r2SCAN with spin-orbit coupling gives wurtsalt ZrZnN2 a spin splitting at the valence edge in r2SCAN of 0.000 meV, a linear coefficient of the valence edge's spin splitting in r2SCAN of 0.03 eV Å, a share of Rashba's pattern in the valence edge's spins in r2SCAN of 0.00 %, a spin splitting at the conduction edge in r2SCAN of 0.000 meV and a linear coefficient of the conduction edge's spin splitting in r2SCAN of 0.07 eV Å.
r2SCAN with spin-orbit coupling gives AuScS2 (R-3m) a spin splitting at the valence edge in r2SCAN of 0.000 meV, a linear coefficient of the valence edge's spin splitting in r2SCAN of 0.00 eV Å, a share of Rashba's pattern in the valence edge's spins in r2SCAN of 0.00 %, a spin splitting at the conduction edge in r2SCAN of 0.000 meV and a linear coefficient of the conduction edge's spin splitting in r2SCAN of 0.00 eV Å.